DFT results

We ran PBEsol+D3(BJ) on a (11$\bar{2}$0)-oriented slab of KZnP (thickness ≈ 8 Å, Cs substituted for the outermost K) and found that its ionization energy is 3.04 eV.
We ran HSE06+D3 on a 2D slab of Bi$_2$S$_2$Te [R$\bar{3}$m] (number of layers: 3) and found that its ionization energy is 6.63 eV.
When the (100) facet of Ag$_2$GeS$_2$Te [Imm2] (8.3 Å thick film) is calculated with SG4, the ionization energy is 5.34 eV.
We ran GGA-PBEsol on the (100) facet of CuInTe$_2$ [Pmn2$_1$] (11.0 Å thick film) and found that its ionization energy is 4.62 eV.